crystal  case  functional  result
second intermediate in the aqueous oxidation of the Si-Si bond of Si(OSiH3)(SiH3)2-SiH3 (a cluster model of silicon under its native oxide) by HO2⁻  3 further explicit waters, etchant at 1 mol/L, multistep oxidation; at this point: adduct  ωB97M-V/SMD//B3LYP-D4  Si–Si(leaving group) Wiberg bond index 0.94; IAO partial charge of the central Si 0.57 e; IAO charge on the leaving Si 0.35 e
the first transition state in the aqueous oxidation of the Si-Si bond of Si(AsH2)(SiH3)(OH)-SiH3 (a cluster model of silicon with arsenic) by H2O2  3 further explicit waters, etchant at 1 mol/L, multistep oxidation; at this point: Si-O forms and H transfer  ωB97M-V/SMD//B3LYP-D4  Si–Si(leaving group) Wiberg bond index 0.93; IAO partial charge of the central Si 0.73 e; IAO charge on the leaving Si 0.34 e; forming-bond Si–O Wiberg index 0.33